DFT results

We ran MACE-MPA-0+D3(BJ) (machine-learned potential) on monoclinic BaSrSc2Te6 [Cm] (remark: doubtful: it relaxed to a cell whose proportions differ from the given one's by over 8%) and found that its cell volume per atom is 34.7 Å^3/atom.
When rhombohedral In6NP4As [R3] ((0001)-plane biaxial strain: -1%) is calculated with LDA, the ΔE vs. the undeformed cell is 2.224 meV/atom and the mean in-plane stress σ∥ (positive = tensile) is -1.576 GPa.
We ran PBEsol on orthorhombic Mg2Zn2S3Te [Amm2] and found that its E_f is -0.93 eV/atom.
We ran HSE06 on rhombohedral B4PAsSb2 [R3m] and found that its a-axis lattice constant is 3.499 angstrom, its cell length c is 34.38 angstrom, its density is 5.367 g/cm3, its mean nearest-neighbour (NN) spacing is 2.072 angstrom, its shortest Sb–X distance (X in the first shell) is 2.182 angstrom and its longest Sb bond length in the first coordination shell is 2.279 angstrom.